Task: estimate the r²SCAN result for an O atom (bonded to 3 Ga; 2.71 Å from the defect) at interstitial H (charge -1; as a hydroxyl; nearest metals Ga at 2.4 Å, Ga at 2.4 Å, In at 2.5 Å, In at 2.6 Å and Ga at 3.0 Å) in amorphous In-Ga-O with In:Ga = 1:5 (remark: such values missed their lab check; a learned potential made the glass; metals trap two of the electrons, and in HSE06 such forms are almost never as stable as charge +1).
Answer: ¹⁷O quadrupolar coupling constant C_Q 5.44 MHz and η (EFG) 0.33

Q: What does HSE06 on r2SCAN geometries give for an O atom (bonded to 3 In and 1 Zn at 1.99 to 2.54 Å) in amorphous 5:1:3 indium-gallium-zinc oxide (defect-free quenched configuration #4) (remark: such values missed their lab check; a learned potential made the glass; the sign means little, as η is near 1)?
A: The ¹⁷O quadrupolar coupling constant C_Q is -2.87 MHz.